1. interstitial Cl in amorphous InGaZnO4 (cooled at 270 K/ps), mean over sites, Fermi level at the conduction band minimum, against ½Cl2: HISS (remark: a learned potential made the glass; not checked against measurements) formation energy of the defect in the -1 charge state -1.64 eV
2. Ru(C2H5) adsorbed on Ru(10-11): RPBE//rev-vdW-DF2 (remark: the same calculation in rev-vdW-DF2 missed its lab check) ΔEf (vs. Ru(s), CH₄(g), H₂(g)) 1.67 eV
3. SiCl₂CH₃/Mo(110): RPBE//rev-vdW-DF2 (remark: the same calculation in rev-vdW-DF2 missed its lab check; some starts fell apart, so it may be short-lived) reaction energy of formation from gaseous CH₄, SiH₄, HCl and H₂ -2.16 eV
4. CH₃-precovered Rh(111) (7.9 CH₃ per nm²) with adsorbed CH₂, in-plane cell area 1.01 nm²: rev-vdW-DF2 (remark: this method missed its lab check on clean surfaces; the layer rearranges into a higher form than its reference, and a lower one may exist; the search may have missed a lower arrangement of the layer) formation energy ΔEf with respect to gaseous CH₄ and H₂ 1.63 eV, change in adsorption energy relative to the clean surface (positive = weaker binding) 0.96 eV